crystal; space group; case; method; result
Ga3N20O56Pt; C2; -; r²SCAN+rVV10; E_f -0.4 eV atom⁻¹
NaO4ScSn; Pmc2_1; -; r²SCAN+rVV10; conduction-band effective mass 0.42 m_e
AlGaS4Zn; I-4; -; hybrid DFT (HSE06); theoretical E_g 4.1 eV
Cd3S2Te; Fdd2; -; G0W0 with spin-orbit coupling; theoretical E_g 1.8 eV
MgMnO6Ti2; R3; -; hybrid DFT (HSE06); theoretical E_g 3.4 eV
Ga2Nd2Sb (01-18); R-3m; -; DFT (r2SCAN); γ_surf 1.1 J m⁻²
Ba3O5Si; I4/mcm; -; DFT (r2SCAN); "G 40 GPa; E-modulus 103 GPa"
Mg3RhIn; Cmcm; (130) surface; DFT (r2SCAN); γ_surf 1.0 J m⁻²